{"formula": "Ni2AuSn4", "sg": "R-3m", "case": "r2SCAN structure", "xc": "GGA-PBEsol", "ρ₀λ product along a (constant mean free path approximation) [×10⁻¹⁶ Ω m²]": 10.3, "ρ₀λ product along c (constant mean free path approximation) [×10⁻¹⁶ Ω m²]": 21.8, "resistivity times electron mean free path (same λ for all states, from the directional mean of the conductivity) [×10⁻¹⁶ Ω m²]": 12.5}
{"formula": "Ru₂B₃", "sg": "P6₃/mmc, no. 194", "xc": "GGA-PBEsol", "remark": "not checked against measurements", "ρ₀λ product along a (constant mean free path approximation) [×10⁻¹⁶ Ω m²]": 13.2, "ρ₀λ product along c (constant mean free path approximation) [×10⁻¹⁶ Ω m²]": 19.2, "orientation-averaged ρ₀λ figure of merit in the constant-mean-free-path approximation [×10⁻¹⁶ Ω m²]": 14.7}
{"formula": "NiSi", "sg": "Pmmn, no. 59", "case": "in the setting with a < b", "xc": "TASK", "remark": "not checked against measurements", "ρ₀λ product along a (constant mean free path approximation) [×10⁻¹⁶ Ω m²]": 14.8, "ρλ along the b axis at constant λ [×10⁻¹⁶ Ω m²]": 16.6, "ρ₀λ product along c (constant mean free path approximation) [×10⁻¹⁶ Ω m²]": 11.5, "orientation-averaged ρ₀λ figure of merit in the constant-mean-free-path approximation [×10⁻¹⁶ Ω m²]": 14.0}
{"formula": "BaPtAs", "sg": "P2₁3, no. 198", "case": "relaxed using the r2SCAN functional", "xc": "GGA-PBEsol", "remark": "without dispersion, so weakly bound layers or chains may lie too far apart", "ρ₀ × λ, isotropic constant electron mean free path [×10⁻¹⁶ Ω m²]": 66.9}